DFT results

| compound | system | theory | remark | result |
|---|---|---|---|---|
| wurtzite-structure GaN containing 16.7 at.% calcium and 16.7 at.% silicon relative to total cations | (0001) film with ε_xx = ε_yy = +2% in the film plane, one Ga32Ca8Si8N48 SQS supercell, all dipoles reversed together via the layered hexagonal structure | DFT (PBEsol) | not checked against measurements | barrier height for polarization switching 396.7 meV per formula unit; ΔE(reversed − initial), same dopant site occupancy 1.9 meV per formula unit; ferroelectric polarization P_s along c, half of the total reversal 2P_s 119.4 μC cm⁻² |
| HfO2 (polar orthorhombic Pca2₁) doped with Sc on 6.25% of the cation sublattice and charge-balanced by vacancies on 1.56% of O sites | film orientation (111), biaxial strain -1%, one Hf30Sc2O63 SQS, switching path: uniform, via Pbcm, oxygen through the cation planes | r2SCAN+rVV10 | not checked against measurements | barrier height for polarization switching 162.4 meV per formula unit; ΔE(reversed − initial), same dopant site occupancy 4.7 meV per formula unit; ferroelectric polarization P_s along c, half of the total reversal 2P_s 66.8 μC cm⁻²; out-of-plane component of the spontaneous polarization (P_s) 39.3 μC cm⁻² |
| polar orthorhombic (Pca21) HfO2 with Sr on 6.25% of the cation sites and Ta on 12.5% of the cation sites | cell relaxed to zero stress, single Hf26Ta4Sr2O64 SQS, all units switched together via the tetragonal structure | DFT (LDA) | not checked against measurements | barrier height for polarization switching 55.9 meV per formula unit; ΔE(reversed − initial), same dopant site occupancy -14.8 meV per formula unit; ferroelectric polarization P_s along c, half of the total reversal 2P_s 54.0 μC cm⁻² |
| wurtzite-structure GaN containing 8.33 at.% zinc and 8.33 at.% zirconium relative to total cations | (0001) epitaxial film, 0% biaxial strain, alloy modeled by one Ga40Zn4Zr4N48 SQS, polarization reversal of 48 formula units along the lowest path found without constraints | DFT (PBEsol) | not checked against measurements | barrier height for polarization switching 96.5 meV per formula unit |